PBEsol ΔSCF on r2SCAN+rVV10 geometries gives a Ta atom (in a molecule with no bond to the surface; bonded to 5 N) of intact adsorbed Ta(NMe2)5 on hydroxylated α-Al2O3(0001), with 15.3 bridging OH per nm² (coverage 0.73 per nm²) (remark: its lab check passed, but had no case like this; its calibration, in a metal, may not carry over; less sure for a transition metal in a compound) an EB(Ta 4f7/2) (adsorbate-free surface E_vac = 0, calibrated to one experimental line) of 28.20 eV.